Computed values

formula & system & theory & remark & result \\
\hline
freestanding ($\bar{1}$11)-oriented monoclinic ZrO$_2$ (P21/c) thin film with a thickness of 2 cation layers & uncapped, lattice free to relax in plane, pre-relaxation areas & HSE06 on r2SCAN+rVV10 geometries & this method missed its lab check; the k-mesh can miss a band edge & ionisation energy from the bulk band edge (mean of both faces) 7.83 eV \\
substrate-free TiO$_2$ film (tetragonal rutile, P42/mnm) with (100) orientation and 6 layers of cations & 2×2 in-plane cell, uptake of 3 NH$_3$ per face per 54 Å² & one-shot HSE06 on r2SCAN+rVV10 orbitals and geometries & this method missed its lab check; sensitive to the arrangement of H; the k-mesh can miss a band edge & ionisation energy from the bulk band edge (mean of both faces) 5.53 eV \\
freestanding (001)-oriented monoclinic HfO$_2$ (P21/c) thin film with a thickness of 6 cation layers & bare slab subjected to a biaxial strain of -3% & r2SCAN+rVV10 & the same calculation in HSE06 missed its lab check; the k-mesh can miss a band edge & ionisation energy from the bulk band edge (mean of both faces) 8.09 eV \\
isolated slab with 8 metal-atom layers built from bulk ferroelectric Pca21 Hf$_{0.5}$Zr$_{0.5}$O$_2$ in the (110) orientation & alternating hafnium and zirconium planes, polar along c, strained +3% in both in-plane directions, both faces bare & HSE06 on r2SCAN+rVV10 geometries & not checked against measurements; the k-mesh can miss a band edge & energy from the valence band maximum to the vacuum level (average of both surfaces) 6.79 eV; χ (mean of both faces) 1.54 eV; calculated band gap (counting any surface states) 5.26 eV \\
a free-standing (-201) film of 6 cation layers cut from β (C2/m) Ga2O3 & indexed on a 12.2 × 3.0 × 5.8 Å cell, at +2% biaxial strain, bare & r2SCAN+rVV10 & the same calculation in HSE06 missed its lab check; the k-mesh can miss a band edge & ionisation energy from the bulk band edge (mean of both faces) 8.13 eV \\